According to r2SCAN, intermetallic SrTiPt (P4/nmm, tetragonal) has a Fermi-level DOS including spin-orbit effects of 0.96 per eV per atom.